Ba₂PdPt(010) (P2₁/m), 6.9 Å thin film
functional: LDA
remark: doubtful: it includes the strain energy of another functional's geometry
specific surface energy: 0.75 J m-2

Mg4Ga2N (I41/amd), (110) surface, 7.5 Å film
functional: r²SCAN
specific surface energy: 1.28 J m-2

Al₂SrTe₄, slab model of the (100) surface, around 12 Å in thickness, indices relative to the ordered structure's axes
functional: HSE
ionization energy: 5.96 eV

Y2NiAl4Si2 (I4/mmm), (001) surface, 9.5 Å film
functional: GGA-PBEsol
specific surface energy: 1.28 J m-2

Cu₃Ni₈(100) (C2/m), 11.3 Å thin film
functional: HSE
remark: doubtful: it includes the strain energy of another functional's geometry
specific surface energy: 1.32 J m-2

IrY₃(010) (Pnma), 13.8 Å thin film
functional: r2SCAN+SOC
density of states within about 0.2 eV of the Fermi energy: 1.114 states/eV per atom

As₂Cs₂Ga₂O, slab model of the (110) surface, thickness t ≈ 8 Å (ordered-cell indices), Tl substitution at the outermost Cs sites
functional: LDA
EA: 3.55 eV

Ag2CdSiS4 (I-42m)
functional: GGA-PBEsol
B0: 69 GPa

Ir₄N₃P₅ (P1)
functional: HSE
excess enthalpy over a mechanical mixture of P21/c IrN₂ and P21/c IrP₂: 112.3 meV atom⁻¹

Pt3ZnPb2 (Cmcm)
functional: SevenNet-l3i5 (machine-learned potential)
remark: doubtful: it relaxed to a cell whose proportions differ from the given one's by over 8%
ΔHf: -0.28 eV/atom

HfScZnAl3 (R3m)
functional: LAK
remark: doubtful: it includes the strain energy of another functional's geometry
excess enthalpy over a mechanical mixture of R-3m Sc₂ZnAl₃ and R-3m Hf₂ZnAl₃: 22.23 meV atom⁻¹

Mg2ZnN2 (I4/mmm), (110) surface, 11.1 Å film
functional: HSE03
remark: doubtful: it includes the strain energy of another functional's geometry
specific surface energy: 0.62 J m-2

Ca6ZnGa (I4/mmm), (100) surface, 13.1 Å film
functional: r²SCAN
density of states within about 0.2 eV of the Fermi energy: 0.843 states/eV per atom

Sn₃Ti₅ (P6₃/mcm)
functional: r2SCAN+SOC
density of states within about 0.4 eV of the Fermi energy: 0.839 states/eV per atom

K₂HN₃C₃O₃ (Cmcm), neutral Hᵢ, periodic cell with 24 atoms
functional: LDA
total spin magnetic moment of the cell: 1 Bohr magnetons
highest spin moment of any atom: 0.147 Bohr magnetons

CrHfP, slab model of the (001) surface, about 8 Å thick, with niobium in place of the outermost hafnium
functional: r²SCAN
remark: doubtful
magnetization M: 0.04 Bohr magnetons per atom